## Ta5Nb2W in Pbam
r2SCAN results
ħω_p (intraband, unscreened): 3.84 eV
minimum Drude plasma frequency over polarization directions: 3.66 eV
lowest plasmon energy ħω_pl: 21.90 eV
LSPR quality factor −ε′/ε″ (λ = 633 nm): 0.27
α_s (opaque sample): 35 %
visible light transmittance of a 10 nm film: 20 %

## HfLaGe3 in No. 194
r2SCAN results
remark: metallic, and in good metals electrons carry most of the heat
B/G: 1.55
longitudinal sound velocity v_L: 4.70 km s⁻¹
S-wave velocity V_S: 2.77 km s⁻¹
Debye velocity: 3.07 km s⁻¹
Debye characteristic temperature: 326 K
minimum lattice thermal conductivity: 0.73 W/mK

## Sn3VHf4 in No. 140
r2SCAN results
average Bader volume per Hf atom: 17.6 Å^3
average Bader volume per V atom: 14.6 Å^3
average Bader volume per Sn atom: 27.1 Å^3

## C16H17NO5S in P-1
r2SCAN results
band gap E_g neglecting spin-orbit coupling (r2SCAN): 2.23 eV

## WNb3B4 in No. 6
r2SCAN results
remark: metallic, and in good metals electrons carry most of the heat
B/G: 1.39
longitudinal sound velocity v_L: 7.80 km s⁻¹
S-wave velocity V_S: 4.73 km s⁻¹
Debye velocity: 5.22 km s⁻¹
Debye characteristic temperature: 697 K
minimum lattice thermal conductivity: 1.9 W/mK

## Zn2LaSi2 in No. 139
r2SCAN results
Re(ε) at 633 nm: -2.9
optical dielectric constant (imaginary part, 633 nm): 21

## Ga6ZnAg in No. 12
r2SCAN results
interband imaginary permittivity ε″ at 3 eV: 10
interband imaginary permittivity ε″ at 5 eV: 2.9

## UPa2Cs2Se6 in No. 12
r2SCAN+rVV10 results
U 5f electron count per atom (filled states): 3.1
occupied U 5f band center relative to the Fermi level: -0.79 eV
Se 4p electron count per atom (filled states): 4.6
occupied Se 4p band center relative to the Fermi level: -3.65 eV

## K3IrF7 in Cm
r2SCAN results
DOS effective mass m_d* of the conduction band: 24 mₑ
300 K effective density of conduction-band states N_C: 3e+21 cm⁻³
E(next same-spin CB) − E(lowest CB): 2.86 eV
spin splitting between the conduction band edges: 2.51 eV
m_h*: 47 mₑ
density of states effective mass of holes: 13 mₑ

## strontium metatantalate (SrTa2O6) in No. 12
r2SCAN results
B/G: 1.96
longitudinal sound velocity v_L: 5.00 km s⁻¹
S-wave velocity V_S: 2.75 km s⁻¹
Debye velocity: 3.07 km s⁻¹
Debye characteristic temperature: 373 K
minimum lattice thermal conductivity: 0.97 W/mK

## Ag3ScSr2Sb4 in No. 115
r2SCAN+rVV10 results
reflectivity at 450 nm: 43 %
reflectivity at 550 nm: 38 %
reflectivity at 633 nm: 35 %
reflectivity at 650 nm: 34 %

## LaNiRuB2 in I-4m2
r2SCAN results
volume per atom: 14.5 Å3/atom

## Sr3Ga2Sn2 in Immm
r2SCAN results
B_0: 40 GPa

## MgPb4Se5 in No. 166
r2SCAN+rVV10 results
E_hull: 32 meV/atom
E_coh: 3.57 eV per atom
crystal density: 7.61 g cm⁻³
formation energy E_f calculated with spin–orbit coupling (SOC): -0.713 eV per atom

## Ag2K2GeS4 in No. 70
r2SCAN results
B/G: 2.17
longitudinal sound velocity v_L: 3.31 km s⁻¹
S-wave velocity V_S: 1.77 km s⁻¹
Debye velocity: 1.98 km s⁻¹
Debye characteristic temperature: 201 K
minimum lattice thermal conductivity: 0.45 W/mK

## SnSe2 in Ibam
r2SCAN+rVV10 results
DOS effective mass m_d* of the conduction band: 0.52 mₑ
300 K effective density of conduction-band states N_C: 9.3e+18 cm⁻³
CB1–CB2 separation: 1.44 eV
m_h*: 1.1 mₑ
density of states effective mass of holes: 1.5 mₑ
hole effective density of states (Nv) at 300 K: 4.8e+19 cm⁻³

## Ag2K3RbSb2 in No. 6
r2SCAN+rVV10 shifted to the HSE06 gap results
n(0): 2.63
high-frequency dielectric constant ε_∞: 6.94
n at 589 nm: 3.39
optical anisotropy Δn in the long-wavelength limit: 0.478
refractive-index anisotropy at 589 nm: 0.870
direct optical absorption onset E_onset at 1 μm⁻¹: 2.18 eV

## Cu2C4N2H4SI2 in P-1
r2SCAN+rVV10 results
B/G: 2.19
longitudinal sound velocity v_L: 2.83 km s⁻¹
S-wave velocity V_S: 1.51 km s⁻¹
Debye velocity: 1.69 km s⁻¹
Debye characteristic temperature: 204 K
minimum lattice thermal conductivity: 0.54 W/mK

## CrZrSi in No. 129
r2SCAN results
ħω_p (intraband, unscreened): 3.32 eV
minimum Drude plasma frequency over polarization directions: 1.94 eV
lowest plasmon energy ħω_pl: 17.54 eV
α_s (opaque sample): 47 %
visible light transmittance of a 10 nm film: 24 %
spectral width of the hyperbolic regime: 0.00 eV

## Ga3BN4 in No. 8
GW (G₀W₀@r2SCAN) results
calculated E_gap: 3.95 eV

## VFeMg6O8 in No. 65
r2SCAN results
site-averaged Fe spin moment (incl. induced contributions): 3.88 μB
site-averaged V spin moment (incl. induced contributions): 2.94 μB

## Fe2RbI8 in No. 12
r2SCAN+U+rVV10 results
calculated E_gap: 0.79 eV

## ScZr2Ge2 in P4/mbm
r2SCAN results
Sc 3d electron count per atom (filled states): 1.8
occupied Sc 3d band center relative to the Fermi level: -1.39 eV
Zr 4d electron count per atom (filled states): 3.2
occupied Zr 4d band center relative to the Fermi level: -1.86 eV
Ge 4s electron count per atom (filled states): 1.3
occupied Ge 4s band center relative to the Fermi level: -8.92 eV

## Au3YCa2 in No. 65
r2SCAN results
Fermi-level density of states g(E_F) in the presence of SOC: 0.54 per eV per atom